Calculated properties

[r2SCAN+rVV10] orthorhombic InCrSe₃ [No. 62]: average Bader volume of In = 20.4 Å3, average Bader volume of Cr = 11.1 Å3, average Bader volume of Se = 32.0 Å3
[r2SCAN+rVV10] monoclinic CsRbGeSe₃ [No. 12]: average Bader volume of Cs = 40.0 Å3, average Bader volume of Rb = 29.4 Å3, average Bader volume of Ge = 16.1 Å3, average Bader volume of Se = 41.8 Å3